{"compound": "Rb3NaTe2", "space_group": "Pmn21", "method": "HSE06", "computed minimum direct band gap [eV]": 2.50, "density ρ [g/cm³]": 3.49, "energy above the convex hull of competing phases [meV/atom]": 51}
{"compound": "Sc₅SiSe₅", "space_group": "C2/m", "method": "r2SCAN", "atomic volume [Å³/atom]": 22.0}
{"compound": "Sr₂RhHfO₆", "space_group": "C2/m", "method": "HSE06", "computed minimum direct band gap [eV]": 1.49}
{"compound": "Pb₂Se₃ (101̄1) surface", "space_group": "P3̄m1", "method": "r2SCAN+rVV10", "remark": "perhaps lowered by a distortion", "E_surf [J/m^2]": 0.33}
{"compound": "Er₂Rh₁₂Ge₇", "space_group": "P6̄", "method": "r2SCAN", "G [GPa]": 72, "Young's modulus [GPa]": 190}
{"compound": "Pr₂IrZn", "space_group": "P2₁/m", "method": "r2SCAN", "G [GPa]": 14, "Young's modulus [GPa]": 39}
{"compound": "LiInTeS", "space_group": "I2₁2₁2₁", "method": "r2SCAN+rVV10", "r2SCAN phonon thermal conductivity in the a direction at 300 K from Boltzmann transport theory [W/m-K]": 4.08, "lattice thermal conductivity along the b axis at 300 K (BTE, r2SCAN) [W/m-K]": 4.45, "lattice thermal conductivity κ_L in the c direction at 300 K from the phonon BTE with the r2SCAN functional [W/m-K]": 5.18, "r2SCAN BTE mean free path Λ_50 at 50% thermal conductivity accumulation at 300 K [nm]": 74.5, "isotope-pure κ_ph at T = 300 K, averaged over directions (BTE, r2SCAN) [W/m-K]": 4.66, "proportion of heat-carrying phonon scattering due to four-phonon interactions in an r2SCAN BTE calculation at 300 K [%]": 13.5}
{"compound": "CoSbTe", "space_group": "P2/m", "method": "r2SCAN+rVV10", "ΔE_f [eV atom⁻¹]": -0.16}
{"compound": "CdNbO₃Cl", "space_group": "Pnma", "method": "r2SCAN+rVV10", "B_0 [GPa]": 66}
{"compound": "Sc4ZrN4", "space_group": "I4/m", "method": "r2SCAN", "ρ_ph(300 K) along the best-conducting direction (r2SCAN, SOC-corrected where applicable) [uOhm cm]": 23.52}
{"compound": "Ga₄SnSe₇", "space_group": "Pc", "method": "Boltzmann equation in r2SCAN+rVV10", "fractional contribution of intermode tunnelling to κ_ph at T = 300 K from the phonon Boltzmann equation in r2SCAN [%]": 20.19, "max-to-min anisotropy ratio of the phonon thermal conductivity at 300 K from r²SCAN BTE calculations": 1.51, "300 K lattice thermal conductivity (LTC) in the lowest-κ direction from r2SCAN Boltzmann transport calculations [W/m-K]": 0.58, "mean fractional phonon linewidth at T = 300 K from r²SCAN Boltzmann transport calculations [%]": 3.36, "Tr(κ_L)/3 at 300 K from DFT (r2SCAN) and the Boltzmann transport equation [W/m-K]": 0.71}
{"compound": "Rh₂SnAs", "space_group": "P6̄m2", "method": "r2SCAN", "current spin polarisation (positive for majority spin) [%]": 0.00, "lowest plasma frequency ω_p along any direction [eV]": 4.29, "intraband plasma frequency maximised over crystal directions [eV]": 7.04, "resistivity scaling figure of merit ρ_0 × λ [10⁻¹⁶ Ω m²]": 9.7, "minimum ρλ over the transport axes [10⁻¹⁶ Ω m²]": 7.7, "resistivity–mean free path product along the least favorable axis [10⁻¹⁶ Ω m²]": 19.8}
{"compound": "In₂HfS₃", "space_group": "P2₁/m", "method": "r2SCAN", "density ρ [g/cm³]": 5.50, "cohesive energy of the solid [eV atom⁻¹]": 4.45}
{"compound": "ZrVO4", "space_group": "P2/c", "method": "r2SCAN+U", "density ρ [g/cm³]": 5.48, "energy above the convex hull of competing phases [meV/atom]": 5}
{"compound": "sodium orthoantimonate", "space_group": "P2/c", "method": "r2SCAN+rVV10", "B_0 [GPa]": 82}
{"compound": "SrMn₂As₂", "space_group": "I4/mmm", "method": "r2SCAN", "atomic volume [Å³/atom]": 21.8}
{"compound": "Ti₅Sn₃O", "space_group": "P6₃/mcm", "method": "r2SCAN", "density ρ [g/cm³]": 6.78, "energy above the convex hull of competing phases [meV/atom]": 13, "cohesive energy of the solid [eV atom⁻¹]": 4.93, "density of states at the Fermi energy [per eV per atom]": 0.61}
{"compound": "PbCr₄S₈", "space_group": "F4̄3m", "method": "r2SCAN", "remark": "the magnetic order is undecided", "magnetization M [Bohr magnetons per atom]": 0.90}
{"compound": "ZnBeTe2", "space_group": "I-42d", "system": "temperature: 300", "method": "r2SCAN+rVV10", "largest eigenvalue of κ_lat (r2SCAN, phonon BTE, T = 300 K) [W/m-K]": 17.18, "isotope-pure κ_ph at T = 300 K, averaged over directions (BTE, r2SCAN) [W/m-K]": 17.75, "proportion of heat-carrying phonon scattering due to four-phonon interactions in an r2SCAN BTE calculation at 300 K [%]": 9.5, "r2SCAN BTE mean free path Λ_50 at 50% thermal conductivity accumulation at 300 K [nm]": 206.1, "r2SCAN phonon thermal conductivity in the a direction at 300 K from Boltzmann transport theory [W/m-K]": 17.18, "lattice thermal conductivity along the b axis at 300 K (BTE, r2SCAN) [W/m-K]": 17.18}
{"compound": "chalcopyrite copper gallium telluride", "system": "temperature: 300", "method": "Boltzmann equation in r2SCAN", "Tr(κ_L)/3 at 300 K from DFT (r2SCAN) and the Boltzmann transport equation [W/m-K]": 11.86, "lowest directional κ_L at 300 K (r2SCAN) [W/m-K]": 11.9, "max-to-min anisotropy ratio of the phonon thermal conductivity at 300 K from r²SCAN BTE calculations": 1.00, "mean fractional phonon linewidth at T = 300 K from r²SCAN Boltzmann transport calculations [%]": 0.99, "fractional contribution of intermode tunnelling to κ_ph at T = 300 K from the phonon Boltzmann equation in r2SCAN [%]": 1.25, "measured": "thermal conductivity 0.064 W/(cm K), or 6.4 W/(m K) (chalcopyrite)"}
{"compound": "SrMgCoN₂", "space_group": "C2/m", "method": "r2SCAN", "G [GPa]": 34, "Young's modulus [GPa]": 88}
{"compound": "MgNi₃Si₂", "space_group": "Imm2", "method": "r2SCAN", "density ρ [g/cm³]": 5.52, "energy above the convex hull of competing phases [meV/atom]": 16, "cohesive energy of the solid [eV atom⁻¹]": 4.65, "density of states at the Fermi energy [per eV per atom]": 0.27}
{"compound": "IrGeAs", "space_group": "P2₁/c", "method": "r2SCAN+rVV10", "magnetization M [Bohr magnetons per atom]": 0.00}
{"compound": "PbSnTeSe", "space_group": "R3m", "system": "(21-34) surface", "method": "r2SCAN+rVV10", "E_surf [J/m^2]": 0.40}